MgZrMn₂Ge₂ [#99] was studied in r2SCAN with spin–orbit coupling, where its orbital moment per Mn atom (M ∥ c) equals 0.013 Bohr magnetons, its orbital magnetic moment of zirconium with spins along the a axis equals -0.011 Bohr magnetons and its orbital magnetic moment of manganese with spins along the a axis equals 0.014 Bohr magnetons.

Within r²SCAN, BaSr₂Zn₂ [#15] is found to have a net magnetic moment μ of 0.01 Bohr magnetons per atom.

Within r2SCAN with spin–orbit coupling, Y₃MnNi₈ [#160] is found to have a magnetocrystalline anisotropy coefficient of -0.0090 MJ/m³ and an E_MAE of -0.0097 meV per magnetic atom.

Within r2SCAN+rVV10, AgHgTeI [#160] is found to have an electric field gradient Vzz at Hg of 25.9 ×10²¹ V/m², a ηQ(Hg) of 0.00, a Hg quadrupolar coupling magnitude of 243 MHz and a highest nuclear quadrupole resonance frequency of mercury of 121 MHz.